Simulation summary

Task: estimate the r2SCAN+rVV10 shifted to the HSE06 gap result for RuNa2KCl6 [#146].
Answer: refractive index at long wavelengths 1.76, electronic permittivity 3.09, refractive index at 589 nm 1.83, birefringence at long wavelengths 0.020, birefringence at 589 nm 0.071 and onset of direct absorption at 1 per μm 2.22 eV